Simulation summary

F dopant at the O site of amorphous Ga-Zn-O with cation ratio Ga:Zn = 1:2 by HSE06 hybrid DFT (remark: a learned potential made the glass; not checked against measurements) → standard deviation over sites of the Fermi level, counted upwards from the conduction band minimum, at which the ion takes two electrons and parts into a neutral O vacancy and a distant ion (charge +1) 0.24 eV
F on O's site in amorphous In2O3 by DD-PBE0 (remark: a learned potential made the glass; not checked against measurements; the sites that gave a value needn't be typical; some of the neutral vacancies are shallow in r2SCAN, and may ionise in a larger cell) → standard deviation over sites of the Fermi level, counted upwards from the conduction band minimum, at which the ion takes two electrons and parts into a neutral O vacancy and a distant ion (charge +1) 0.23 eV